CaTi2In2Ga2 in Imm2 / HSE / B$_0$: 80 GPa
scheelite scandium vanadate, neutral missing scandium atom (Va$_{\mathrm{Sc}}$), 24-atom cell / r²SCAN / average outward displacement of the defect's nearest neighbors: 0.143 Å / max. displacement of host atoms: 0.267 Å
Ti4Fe5Ga in P4/mmm, (101) surface, 8.6 Å film / r2SCAN+rVV10 (remark: doubtful) / net spin moment: 0.56 μB per atom
Sc2AsS in R-3m, (11-20) surface, 7.5 Å film / r²SCAN / workfunction: 3.53 eV
TaPt(101) surface in P4/mmm, no. 123, 13.8 Å film / HSE12s / calculated E$_g$: 0.00 eV; vs lab value: bulk TaPt (phase not stated): band gap = 0 eV (a metal, no gap)
LiZrPdAl in F-43m, Y substituting for Zr, 1 in 8 / r²SCAN / substitution energy: 0.40 eV
ZrSeHI in R3m, no. 160, 2D sheet, 1 layer / r2SCAN+D3(BJ) / formation energy from the elements: -1.16 eV/atom
bixbyite In2O3 in Ia-3, Pt substituting for In (site 1 of 2), 1 in 16 / r²SCAN / substitution energy: 4.08 eV
TaWS$_3$Se in P1, no. 1 / DFT-LDA / density of states within about 0.4 eV of the Fermi energy: 0.470 states/eV per atom
strontium orthostannate in P4$_2$/ncm, no. 138, oxygen-site arsenic (As$_{\mathrm{O}}$) (site 3 of 3), 1 in 16 / HSE (remark: doubtful: it includes the strain energy of another functional's geometry) / substitution energy: 6.37 eV
V4InC2Sb in P-6m2 / PET-OMAD-S (machine-learned potential) / mean atomic volume: 13.1 Å³ per atom
Ca$_6$SeTe$_5$(010) surface in C2/m, no. 12, 13.2 Å film / HSE / mean distance to the closest neighbouring atom: 3.053 Å / slab thickness d between the centres of the outermost atoms: 11.39 Å / shortest interatomic distance d$_{min}$: 2.889 Å
SrPdP in Amm2, no. 38 / r²SCAN / ρ$_{calc}$: 5.652 g cm⁻³ / mean distance to the closest neighbouring atom: 2.681 Å / lattice parameter a: 4.457 Å / cell length b: 4.139 Å / cell parameter along the c axis: 7.168 Å / average distance from Sr to its 10 nearest neighbors: 3.267 Å
yttrium disulfide(010) surface in C2/m, no. 12, 4.3 Å film / HISS+SOC / EA: 2.91 eV
Mg3PdAu5Zn3 in Imm2 / AM05 / density of states within about 0.4 eV of the Fermi energy: 0.264 states/eV per atom
ZrP$_2$O$_6$F$_2$, neutral missing oxygen atom (v$_{\mathrm{O}}$) in a sheet, 33-atom cell, from the pure elements / r2SCAN+D3(BJ)-ATM / E$_f$: 4.69 eV